Calculated properties

Calculations on substitutional Hf on the C site (Hf(C)) in beta-SiC (charge state +2, off-site Hf (interstitial–vacancy-like), free-carrier scattering neglected, defect concentration 1×10²⁰ cm⁻³) with PBEsol (partly with r²SCAN force constants) + T-matrix and Boltzmann transport (remark: the same calculation in r2SCAN missed its lab check on dopants that give free carriers; the defect's scattering is probably a little low; may not be converged in the phonon mesh; from a small supercell, whose images affect the defect strongly) yield a reduction of the lattice thermal conductivity at 300 K of 78 % and an added thermal resistivity at 300 K of 7.3 m K/kW.
With r²SCAN + T-matrix and Boltzmann transport, we obtain for Na at an interstitial site (Naᵢ) in zincblende Ge₀.₅Si₀.₅ (ordered model, q = +1, n_def = 1×10²⁰ cm⁻³, without phonon-carrier scattering) (remark: this method missed its lab check on dopants that give free carriers; the real, disordered material conducts heat much less well) a reduction of the lattice thermal conductivity at 300 K of 33 % and an added thermal resistivity at 300 K of 3.8 m K/kW.
With r²SCAN + T-matrix and Boltzmann transport, we obtain for Si at an interstitial site (Siᵢ) in zincblende BP (net charge +2 per defect, number density 1 x 10^20/cm^3, scattering by free charge carriers excluded) (remark: this method missed its lab check on dopants that give free carriers) a reduction of the lattice thermal conductivity at 300 K of 59 % and an added thermal resistivity at 300 K of 3.0 m K/kW.
With r²SCAN + T-matrix and Boltzmann transport, we obtain for substitutional Hf on the B site (Hf(B)) in c-BN (net charge +1 per defect, number density 1 x 10^20/cm^3, scattering by free charge carriers excluded) (remark: this method missed its lab check on dopants that give free carriers; the defect's scattering is probably a little low) a reduction of the lattice thermal conductivity at 300 K of 69 % and an added thermal resistivity at 300 K of 2.8 m K/kW.
Calculations on substitutional Mn on the Al site (Mn(Al)) in AlN (q = +2, S = 2/2, n_def = 1×10²⁰ cm⁻³, without phonon–carrier scattering, orientational average) with r²SCAN + T-matrix and Boltzmann transport (remark: this method missed its lab check on dopants that give free carriers; the defect's scattering is probably a little low; leaves out scattering by the defect's spin or reorientation) yield a reduction of the lattice thermal conductivity at 300 K of 44 % and an added thermal resistivity at 300 K of 2.3 m K/kW.
With PBEsol (partly with r²SCAN force constants) + T-matrix and Boltzmann transport, we obtain for Rh on Al's site in alpha-Al2O3 (space group R-3c) (neutral, 1e20 defects/cm³, averaged over directions) (remark: the same calculation in r2SCAN missed its lab check) a reduction of the lattice thermal conductivity at 300 K of 20 % and an added thermal resistivity at 300 K of 6.7 m K/kW.
Calculations on Mg on C's site in C (space group Fd-3m) (charge +1, 3 unpaired electrons, no free-carrier scattering, 1e20 defects/cm³) with r²SCAN + T-matrix and Boltzmann transport (remark: this method missed its lab check on dopants that give free carriers; leaves out scattering by the defect's spin or reorientation) yield a reduction of the lattice thermal conductivity at 300 K of 73 % and an added thermal resistivity at 300 K of 1.2 m K/kW.
With PBEsol (partly with r²SCAN force constants) + T-matrix and Boltzmann transport, we obtain for substitutional Sb on the As site (Sb(As)) in zincblende BAs (with 1 × 10²⁰ cm⁻³ of charge-neutral defects) (remark: the same calculation in r2SCAN missed its lab check) a reduction of the lattice thermal conductivity at 300 K of 82 % and an added thermal resistivity at 300 K of 3.7 m K/kW.
Calculations on substitutional H on the As site (H(As)) in AlAs (q = 0, H displaced into an interstitial–vacancy-like geometry, n_def = 1 × 10²⁰ cm⁻³) with PBEsol (partly with r²SCAN force constants) + T-matrix and Boltzmann transport (remark: the same calculation in r2SCAN missed its lab check) yield a reduction of the lattice thermal conductivity at 300 K of 69 % and an added thermal resistivity at 300 K of 32 m K/kW.
With HSE06 (partly with r²SCAN force constants) + T-matrix and Boltzmann transport, we obtain for substitutional Hf on the Si site (Hf(Si)) in β-Si₃N₄ (defect charge q = 0, n_def = 1 × 10^20 cm^-3, orientation-averaged) (remark: the same calculation in r2SCAN missed its lab check; this method makes the pure crystal's conductivity far too high; a defect's relative effect may be much too large) a reduction of the lattice thermal conductivity at 300 K of 73 %.
With r²SCAN + T-matrix and Boltzmann transport, we obtain for substitutional Zn on the Ga site (Zn(Ga)) in GaAs (net charge -1 per defect, number density 1 x 10^20/cm^3, scattering by free charge carriers excluded) (remark: this method missed its lab check on dopants that give free carriers; the defect's scattering is probably a little low; the change in the bonds probably reaches beyond the atoms calculated) a reduction of the lattice thermal conductivity at 300 K of 9.3 % and an added thermal resistivity at 300 K of 2.4 m K/kW.
Calculations on a Mg substitutional (Mg(Si)) in Si (net charge -2 per defect, number density 1 x 10^20/cm^3, scattering by free charge carriers excluded) with PBEsol (partly with r²SCAN force constants) + T-matrix and Boltzmann transport (remark: the same calculation in r2SCAN missed its lab check on dopants that give free carriers) yield a reduction of the lattice thermal conductivity at 300 K of 47 % and an added thermal resistivity at 300 K of 6.7 m K/kW.
With HSE06 (partly with r²SCAN force constants) + T-matrix and Boltzmann transport, we obtain for substitutional Si on the Sn site (Si(Sn)) in rutile SnO₂ (space group P4₂/mnm, #136) (defect charge q = 0, n_def = 1 × 10^20 cm^-3, orientation-averaged) (remark: the same calculation in r2SCAN missed its lab check) a reduction of the lattice thermal conductivity at 300 K of 18 % and an added thermal resistivity at 300 K of 4.7 m K/kW.
Calculations on Er on Ga's site in ZnInGaO4 (space group R3m) (ordered model, neutral, 1e20 defects/cm³, averaged over directions) with r²SCAN + T-matrix and Boltzmann transport (remark: this method missed its lab check; the real, disordered material conducts heat much less well; probably a little high, from the phonon mesh) yield a reduction of the lattice thermal conductivity at 300 K of 18 % and an added thermal resistivity at 300 K of 9.1 m K/kW.
With PBEsol (partly with r²SCAN force constants) + T-matrix and Boltzmann transport, we obtain for substitutional C on the Ga site (C(Ga)) in GaP (charge state -1, off-center C, free-carrier scattering neglected, defect concentration 1×10²⁰ cm⁻³) (remark: the same calculation in r2SCAN missed its lab check on dopants that give free carriers; the defect's scattering is probably a little low; from a small supercell, whose images affect the defect strongly) a reduction of the lattice thermal conductivity at 300 K of 63 % and an added thermal resistivity at 300 K of 18 m K/kW.
With HSE06 (partly with r²SCAN force constants) + T-matrix and Boltzmann transport, we obtain for substitutional S on the O site (S(O)) in bixbyite In₂O₃ (with 1 × 10²⁰ cm⁻³ of charge-neutral defects) (remark: the same calculation in r2SCAN missed its lab check) a reduction of the lattice thermal conductivity at 300 K of 9.3 % and an added thermal resistivity at 300 K of 8.1 m K/kW.
Calculations on substitutional Au on the Ga site (Au(Ga)) in GaN (q = +1, S = 3/2, n_def = 1×10²⁰ cm⁻³, without phonon–carrier scattering, orientational average) with r²SCAN + T-matrix and Boltzmann transport (remark: this method missed its lab check on dopants that give free carriers; the defect's scattering is probably a little low; leaves out scattering by the defect's spin or reorientation) yield a reduction of the lattice thermal conductivity at 300 K of 64 % and an added thermal resistivity at 300 K of 7.4 m K/kW.
Calculations on Pt on Mg's site in MgO (space group Fm-3m) (charge +2, no free-carrier scattering, 1e20 defects/cm³) with HSE06 (partly with r²SCAN force constants) + T-matrix and Boltzmann transport (remark: the same calculation in r2SCAN missed its lab check on dopants that give free carriers; the defect's scattering is probably a little low) yield a reduction of the lattice thermal conductivity at 300 K of 34 % and an added thermal resistivity at 300 K of 9.5 m K/kW.
Calculations on C on O's site in beta-Ga2O3 (space group C2/m) (threefold (two tetrahedral Ga neighbors) O site, charge +4, C relaxed off the site, like an interstitial beside a vacancy, no free-carrier scattering, 1e20 defects/cm³, averaged over directions) with r²SCAN + T-matrix and Boltzmann transport (remark: this method missed its lab check on dopants that give free carriers; the defect's scattering is probably a little low; probably a little high, from the phonon mesh; rough, as a distortion around the defect is nearly unstable) yield a reduction of the lattice thermal conductivity at 300 K of 49 % and an added thermal resistivity at 300 K of 51 m K/kW.
Calculations on substitutional Ga on the In site (Ga(In)) in InP (with 1 × 10²⁰ cm⁻³ of charge-neutral defects) with HSE06 (partly with r²SCAN force constants) + T-matrix and Boltzmann transport (remark: the same calculation in r2SCAN missed its lab check) yield a reduction of the lattice thermal conductivity at 300 K of 37 % and an added thermal resistivity at 300 K of 8.2 m K/kW.
With HSE06 (partly with r²SCAN force constants) + T-matrix and Boltzmann transport, we obtain for a vacant As lattice site in InAs (net charge +1 per defect, number density 1 x 10^20/cm^3, scattering by free charge carriers excluded) (remark: the same calculation in r2SCAN missed its lab check on dopants that give free carriers; the defect's scattering is probably a little low; a lower structure may have been missed; this charge state may not be the stable one) a reduction of the lattice thermal conductivity at 300 K of 67 % and an added thermal resistivity at 300 K of 74 m K/kW.
Calculations on substitutional P on the O site (P(O)) in ZnO (-1 charge state, 1 × 10²⁰ defects per cm³, excluding scattering by free carriers, isotropic average) with HSE06 (partly with r²SCAN force constants) + T-matrix and Boltzmann transport (remark: the same calculation in r2SCAN missed its lab check on dopants that give free carriers; the defect's scattering is probably a little low; the change in the bonds probably reaches beyond the atoms calculated) yield a reduction of the lattice thermal conductivity at 300 K of 31 % and an added thermal resistivity at 300 K of 8.2 m K/kW.
Calculations on Zn on Al's site in AlSb (space group F-43m) (charge -1, no free-carrier scattering, 1e20 defects/cm³) with PBEsol (partly with r²SCAN force constants) + T-matrix and Boltzmann transport (remark: the same calculation in r2SCAN missed its lab check on dopants that give free carriers; the defect's scattering is probably a little low) yield a reduction of the lattice thermal conductivity at 300 K of 25 % and an added thermal resistivity at 300 K of 8.0 m K/kW.